Computed values

Crystal, Symmetry, Method, Remark, Magnetization M [μB per atom]
Mg₂Zr₂TeO₁₂B₂, C2, DFT-r2SCAN, -, 0.00
Ti₄Be₄Pb₂Ba₃O₁₇, C2, DFT-r2SCAN, -, 0.00
D019 GaTi₃, -, DFT-r2SCAN, -, 0.00
In₃KSe₄, I422, r2SCAN+rVV10, -, 0.00
LiHfRhSn, F-43m, r2SCAN+rVV10, -, 0.00
V₃CrCa₄O₁₂, P-1, DFT-r2SCAN, the magnetic order is undecided, 0.05
Sr3Pd2Cu4As6, I-4m2, DFT-r2SCAN, -, 0.00
Na₂SbAsSe₄, C2, r2SCAN+rVV10, -, 0.00
Bi₂GaRh₃, P-62m, DFT-r2SCAN, -, 0.00
Mo₈Ti₃Sc₉Ge₄Si₁₂, Pm, DFT-r2SCAN, -, 0.00
PHF₄, Fmm2, r2SCAN+rVV10, -, 0.00
Co₄YLu, Immm, DFT-r2SCAN, -, 0.00